Calculated properties

BEEF-vdW gives the (10-11) surface of trigonal Al2 Pr1 Si2 (P-3m1, #164) (film thickness 6.4 Å) (remark: doubtful: it includes the strain energy of another functional's geometry) an E_surf of 0.88 J m-2.

r2SCAN meta-GGA predicts that Hf3Ir3GaGe2 (P-62m) has a unit-cell parameter a of 6.529 Å, a length of lattice vector c of 3.988 Å, a mass per unit volume of 14.97 g/cm³, an average distance from each atom to its closest neighbor of 2.606 Å and a smallest interatomic separation of 2.510 Å.

r2SCAN meta-GGA gives Sc3SnS2 (C2/m) a mass per unit volume of 4.434 g/cm³, an average distance from each atom to its closest neighbor of 2.645 Å and an average distance from Sn to its 6 nearest neighbors of 3.011 Å.

PBE0 gives trigonal Hf3 S2 Se6 Ti1 (P3m1, #156) a calculated maximum gap around the Fermi energy of 1.476 eV and a calculated energy of the lowest unoccupied state relative to the highest occupied state of 1.476 eV.

DFT (PBEsol) gives Sb substituting for Te in NpAsTe (P4/nmm) (12.5% Sb) a unit-cell parameter a of 4.060 Å, a length of lattice vector c of 8.630 Å, an average bond length at the dopant site (5 nearest neighbors) of 3.082 Å and a volumetric strain based on volume per atom of -0.499 %.

SOGGA11 predicts that an arsenic atom occupying a sulfur lattice site (site 1 of 2) in monoclinic Cd1 Cu2 S3 Se1 Si1 (Cm, #8) (on 1 of 12 sublattice sites) has a substitutional energy of 1.34 eV.

HSE06 hybrid DFT gives the neutral arsenic self-interstitial in triclinic As1 Au1 Te1 (P-1, #2) (30-atom simulation cell, with respect to the elemental phases) (remark: doubtful: it includes the strain energy of another functional's geometry) a defect formation enthalpy ΔH_f of 1.31 eV.

DFT (PBEsol) predicts that the (110) surface of CuV2O6 (P-1) (12.8 Å film) has an average distance from each atom to its closest neighbor of 1.715 Å, a z_max − z_min of the slab's atomic positions of 13.56 Å and a smallest interatomic separation of 1.586 Å.

DFT-LDA gives a cesium atom occupying a potassium lattice site in cubic Hf1 K2 Nb1 O6 (Fm-3m, #225) (on 1 of 8 sublattice sites) a density of states within about 0.4 eV of the Fermi energy of 0.500 states/eV per atom.

DFT (PBEsol) gives cubic As3 Sc4 Se1 (Pm-3m, #221) a density of states within about 0.4 eV of the Fermi energy of 0.257 states/eV per atom, a G_VRH of 60.13 GPa, a polycrystalline Young's modulus (Hill) of 148.7 GPa, an elastic stiffness constant C11 of 216.5 GPa, an elastic stiffness constant C12 of 32.79 GPa and an elastic stiffness constant C44 of 44.99 GPa.

DFT (PBEsol) predicts that triclinic Ag1 Au1 Cu1 In4 (P1, #1) has a density of states within about 0.4 eV of the Fermi energy of 0.371 states/eV per atom and a formation energy referenced to the C2/m phases of AuAg2In4 and AuCu2In4 of 13.18 meV atom⁻¹.

AM05 predicts that monoclinic Cd1 Mg3 O8 Zn4 (C2, #5) (remark: doubtful: it includes the strain energy of another functional's geometry) has a formation energy of -1.81 eV/atom.

vdW-DF-cx gives a tungsten atom occupying a niobium lattice site in L10 NbIr (6.25% W substitution) a density of states within about 0.4 eV of the Fermi energy of 0.802 states/eV per atom.

HISS predicts that a neutral missing zinc atom (site 1 of 4) in rhombohedral S5 Te1 Zn6 (R3, #146) (supercell of 24 atoms) (remark: doubtful: the moment doesn't fit the electron count, so bands are partly filled on this k-mesh) has a calculated maximum gap around the Fermi energy of 2.273 eV, a calculated energy of the lowest unoccupied state relative to the highest occupied state of 0.000 eV, a net μ_spin per cell of 1 μ_B and a maximum site-projected spin moment of 0.421 μ_B.

SCAN+rVV10 gives Ru substituting for In in zinc-blende InAs (F-43m) (1 in 16) a calculated energy of the lowest unoccupied state relative to the highest occupied state of 0.000 eV.

DFT (PBEsol) gives the neutral carbon interstitial in rhombohedral Al2 Fe5 (R-3m, #166) (Fe-rich case, periodic cell with 28 atoms) a defect formation enthalpy ΔH_f of 1.03 eV.

PBEsol+D3(BJ) gives a nitrogen atom occupying an oxygen lattice site (site 2 of 3) in orthorhombic Ba1 O3 Sn2 (Pca2_1, #29) (on 1 of 12 sublattice sites) (remark: doubtful: it includes the strain energy of another functional's geometry) a substitutional energy of 3.94 eV.

DFT (PBEsol) gives B4PAsBiSb (Pm) a formation energy of 0.33 eV/atom.

optB88-vdW predicts that a rhodium atom occupying a silicon lattice site in chalcopyrite-type ZnSiP2 (12.5% Rh substitution) (remark: doubtful: the moment doesn't fit the electron count, so bands are partly filled on this k-mesh) has a calculated maximum gap around the Fermi energy of 0.348 eV and a calculated energy of the lowest unoccupied state relative to the highest occupied state of 0.000 eV. Measurements on undoped ZnSiP2 (chalcopyrite, I-42d) find a band gap of 2.07 eV (298 K, pseudodirect, possibly indirect).

DFT (PBEsol) predicts that a gallium atom occupying a nickel lattice site in tetragonal Mg1 N1 Ni1 Rh2 (P4/mmm, #123) (on 1 of 6 sublattice sites) has a unit-cell parameter a of 3.956 Å, a length of lattice vector c of 3.957 Å, an average bond length at the dopant site (2 nearest neighbors) of 2.518 Å and a volumetric strain based on volume per atom of 1.835 %.

HSE06 hybrid DFT gives orthorhombic Ge1 O4 Si1 (Cmmm, #65) a calculated maximum gap around the Fermi energy of 4.954 eV and a calculated energy of the lowest unoccupied state relative to the highest occupied state of 4.954 eV.

DFT (PBEsol) gives a nickel atom occupying a platinum lattice site in tetragonal Pd1 Pt2 (I4/mmm, #139) (on 1 of 18 sublattice sites) (remark: doubtful) a net μ_spin per cell of 1.743 μ_B.

PET-OMat-S (machine-learned potential) predicts that monoclinic Bi1 La3 N1 P1 (P2_1/m, #11) has a lowest q = 0 optical phonon frequency ν_opt (minus sign if imaginary) of 44.72 cm-1.

r2SCAN meta-GGA gives a neutral Sb vacancy (5-fold site) in CaSb3 (C2/m) (32-atom cell) an average outward displacement of the defect's nearest neighbors of -0.269 Å and a largest atomic shift in the host crystal of 0.445 Å.

r2SCAN meta-GGA predicts that a (10-10)-oriented slab of In1 Ti3 (thickness ≈ 10 Å) (remark: doubtful: the cells may differ in a second way, such as a distortion that only some of them made, so their differences needn't come from the stated change) has a density of states within about 0.2 eV of the Fermi energy of 1.329 states/eV per atom.

DFT (PBEsol) predicts that monoclinic Al3 Ga1 O16 Sb4 (C2, #5) has a formation energy of -2.07 eV/atom.

TM gives monoclinic Al1 Nb1 O5 Sr1 (C2/c, #15) a calculated maximum gap around the Fermi energy of 3.331 eV and a calculated energy of the lowest unoccupied state relative to the highest occupied state of 3.331 eV.

r2SCAN meta-GGA gives the (110) surface of cubic Ir1 Ti1 V2 (F-43m, #216) (film thickness 8.5 Å) a density of states within about 0.2 eV of the Fermi energy of 1.130 states/eV per atom.

DFT (PBEsol) gives the (100) surface of orthorhombic As2 Ga5 P3 (Imm2, #44) (film thickness 7.8 Å) a valence band maximum below the vacuum level of 5.19 eV.

N12 predicts that the (101) surface of tetragonal O1 P1 Rh1 Y1 (P4/nmm, #129) (film thickness 10.5 Å) has a work function of 4.17 eV.

DFT (PBEsol) predicts that a platinum atom occupying an iridium lattice site in tetragonal In1 Ir4 Se8 (I-4m2, #119) (on 1 of 8 sublattice sites) has a density of states within about 0.4 eV of the Fermi energy of 0.435 states/eV per atom.

HSE06 hybrid DFT predicts that a niobium atom occupying a tantalum lattice site in tetragonal Al4 Ir5 Ta1 (P4/mmm, #123) (on 1 of 4 sublattice sites) has a density of states within about 0.4 eV of the Fermi energy of 0.151 states/eV per atom.